Calculated properties

With r2SCAN, we obtain for Si: silicon with 2 C added and 4 Si removed, in charge state −2, structure 3c7b0e an energy difference ΔE with respect to the starting configuration of -2.38 eV.